First-principles data

compound & space group & system & functional & remark & result \\
\hline
amorphous phase of In-Ga-Zn-O with 1:1:2 cation stoichiometry & - & Zn atom (bonded to 4 O; 2.72 Å from the defect) at interstitial H (charge +1; as a hydroxyl; nearest metals Ga at 2.5 Å, In at 2.7 Å, Zn at 2.7 Å, Zn at 2.7 Å and Zn at 2.9 Å) & LAK on r2SCAN geometries & such values missed their lab check; a learned potential made the glass & C_Q (e²qQ/h) of ⁶⁷Zn 10.6 MHz \\
α-cristobalite SiO$_2$(101) surface with 4.9 single silanol groups/nm² & - & reaction O-SiH2(NEt2)* + H2 → O-SiH3* + HNEt2 (co-reactant's ligand exchange; following O-H* + SiH2(NEt2)2 → O-SiH2(NEt2)* + HNEt2; the grafted Si is bonded to one O of the surface), 1.63 nm² supercell & r2SCAN+rVV10 & - & energy of the slab's highest occupied state with respect to vacuum after reaction and desorption of any gaseous byproduct -8.04 eV; lowest unoccupied eigenvalue of the final-state slab (E$_{vac}$ = 0, any gas-phase product removed) -1.44 eV; reaction-induced change in the cell's outward surface dipole, with any gaseous byproduct removed, relative to the surface before the step -0.34 e Å \\
interstitial H in amorphous In-Ga-Sn-Zn oxide (In:Ga:Sn:Zn = 2:1:1:2) & - & 145-atom cell, configuration 5, Fermi energy at the conduction band edge, ½H$_2$ reference & HSE06 (relaxed in HSE06) & a learned potential made the glass; not checked against measurements & formation energy E^f[X^q] of the lowest-energy site, q = +1 -1.33 eV; minimum E$_{form}$ over sites (q = -1, non-hydride structures omitted at q = -1) 0.84 eV; minimum E$_{form}$ over sites (q = -1, hydroxyl next to 2 trapped electrons) -0.26 eV \\
conversion of the ring species cyclo[CCH$_2$CH$_2$CCHCH$_2$CHCH]* to cyclo[CCCH$_2$CH$_2$CCHCH$_2$CH]* with release of H* onto Ir(100) & - & - & rev-vdW-DF2 & not checked against measurements & ΔE$_r$ (each adsorbed species calculated separately) -0.48 eV \\
SiH$_3$ adsorbate on the Mo(110) slab with a pre-existing adlayer of 2.3 Cp rings/nm² & - & surface cell area 1.75 nm² & rev-vdW-DF2 & this method missed its lab check on clean surfaces; the clean surface's cell may differ in width & adsorption energy difference from the bare surface (positive if weaker) -0.13 eV \\
amorphous In-Ga-O with In:Ga = 2:1 & - & Ga atom (bonded to 5 O at 1.84 to 2.16 Å), quenched structure 6, no defects & r2SCAN with semicore states & such values missed their lab check; a learned potential made the glass & ⁷¹Ga QCC (C_Q) 18.1 MHz \\
cubic NiAl (nickel monoaluminide) & Pm-3m, cubic & defect pair of copper and off-center oxygen, each replacing one nickel atom,, isostructural with CsCl, 108 sites per supercell, pair at 5.71 Å with a nominal site separation of 4.96 Å, coordination shells sharing no host atoms, 4 aluminum and 1 nickel atoms around the oxygen & PBEsol on rescaled r2SCAN geometries & not checked against measurements; may include binding to the vacancy beside O & binding energy (positive for attraction) 0.009 eV \\
bare Pt(111) substrate & - & ordered monolayer of the phosphonic acid C10H6F17O3P (R-PO(OH)2 → RPO3H* + ½ H2, R = 1H,1H,2H,2H-perfluorodecyl), surface density 3.75 molecules per nm², 1 in each cell & optB88-vdW on rev-vdW-DF2 geometries & this kind of calculation missed its lab check; such changes were mostly too negative; noisy by about 0.05 eV & work function shift relative to the uncoated surface 0.06 eV \\
beta-Ga2O3 & C2/m & Ca on Ga's site next to a vacancy of O, on the O site with 3 Ga neighbours at a mean 1.91 Å and the Ga site with 6 O neighbours at a mean 2.00 Å, net spin 1 μB at charge +2 and 0 μB at charge +1, in a metastable form at charge +2 & r²SCAN & one charge would lose its carrier to a band; such values missed their lab check & effective mode energy in charge state +2, one-dimensional +2/+1 configuration coordinate 25 meV; structural relaxation energy of the q = +1 state from the atomic positions of the q = +2 state 0.41 eV; Huang–Rhys factor in charge state +1, starting from the geometry of charge state +2 6.7; effective mode energy in charge state +1, one-dimensional +2/+1 configuration coordinate 37 meV; photoluminescence linewidth at 0 K for recombination of a conduction-band electron with the defect in charge state +2 0.41 eV \\
ZrO$_2$(-111) (monoclinic, clean surface) & - & Co atom (bonded to 7 C, and to Zr of the surface) of intact adsorbed CoCp(CO)2, adsorbed at a surface density of 0.75 × 10¹⁴ per cm² & PBEsol ΔSCF on r2SCAN+rVV10 geometries & not checked against measurements; less sure, as electrons probably drifted into a level that the hole pulls down; less sure for a transition metal in a compound & Co 2p3/2 binding energy shift with respect to Co bonded to 7 C in gas-phase CoCp(CO)2 -1.37 eV \\
wurtzite GaN & P63mc & Mn on Ga's site next to interstitial N, charge 0, spin 5/2, about C1 symmetry, nucleus: Ga with 4 N at 1.93 to 1.96 Å, 3.1 Å from the atom with the most spin & HSE06 & a state with opposed spins is lower; not HSE06's ground state; the isotropic part lacks core polarization & ⁶⁹Ga isotropic hyperfine coupling 9.84 MHz; b(⁶⁹Ga) (axial hf term, A∥ = a + 2b) 0.79 MHz \\
bare amorphous Al2O3 & - & one impact of a neutral 15 eV Ar atom, incident along the normal, on a line that passes 0.79 Å from O 0.6 Å below the top and 0.88 Å from Al 1.2 Å below the top, slab at 0 K & PBEsol on r2SCAN geometries & not checked against measurements; one trajectory, not a mean; a learned potential made the glass & residual energy change ΔE (relaxed slab and departed species at rest minus unperturbed slab and free projectile) 1.32 eV \\